Calculated properties

According to r²SCAN, an O atom (bonded to 1 Ga and 2 Zn; 3.46 Å from the defect) at an O vacancy holding one H (charge +1; as H on metal; the missing O was bonded to 1 In, 1 Ga and 1 Zn; nearest metals Zn at 1.9 Å, Ga at 2.0 Å, In at 2.2 Å, Ga at 2.6 Å and Ga at 2.9 Å) in glassy InGaZnO$_4$ (remark: such values missed their lab check; a learned potential made the glass; the sign means little, as η is near 1) has a ¹⁷O NMR quadrupolar coupling parameter C_Q of 3.49 MHz and an EFG tensor asymmetry of 0.98.